Computed values

TlPbHgIn5(OH)16F8 (P-1) by HSE06+D3 => net magnetic moment μ 0.00 μ_B/atom
KPO3 (P213) by a learned potential, on slabs that it relaxed and DFT didn't => ⟨γ⟩_Wulff (MLIP-relaxed slabs, not DFT-relaxed) 0.35 J/m2, relative area of the predominant {hkl} family on the equilibrium crystal shape (ECS), from MLIP-optimized slabs without DFT reoptimization 74 %, flatness of the equilibrium crystal shape from slabs relaxed with a machine-learning potential rather than DFT 1, elongation of the Wulff polyhedron based on surface slabs relaxed by a machine-learned force field instead of DFT 1, Wulff shape sphericity (MLIP-relaxed slabs, no DFT relaxation) 0.94